Computed values

NbMn8Co3 (#156) by PBEsol → magnetization M 0.3 μB/atom
Rb2PbCl4 (#12) by PET-OMat-S (machine-learned potential) (remark: doubtful: it relaxed to a cell whose proportions differ from the given one's by over 8%) → Hill-averaged shear modulus GH 6.80 GPa, VRH Young's modulus 17.41 GPa, polycrystalline Poisson's ratio ν (Hill average) 0.281, polycrystalline longitudinal sound velocity 2.527 km s⁻¹, transverse wave speed cT in a polycrystalline solid 1.395 km s⁻¹, elastic Debye temperature θD 141.1 K